Calculated properties

crystal  case  theory  remark  equilibrium charge state for E$_{F}$ = E$_{VBM}$ of a-ZrO$_{2}$ [e]  thermodynamically stable charge state for E$_{F}$ at the a-ZrO$_{2}$ CBM [e]
interstitial oxygen near the interface between amorphous ZrO$_{2}$ and the underlying amorphous SiO$_{2}$  amorphous ZrO$_{2}$ layer, 0.6 Å away from interface 1, bonded to 2 oxygen when the charge is +2, and to 2 silicon and 1 zirconium when it is -2  r²SCAN  one site in one model; shallow levels aren't counted; includes a wider rearrangement of the stack; the defect moves or rebonds away from this site; its depth differs with its charge  1  -2
near-interface oxygen vacancy in a-ZrO$_{2}$/a-Al$_{2}$O$_{3}$  0.9 Å from interface 1 on the amorphous Al$_{2}$O$_{3}$ side  HISS  one site in one model; shallow levels aren't counted; includes a wider rearrangement of the stack; a lower structure may be missing  2  0.00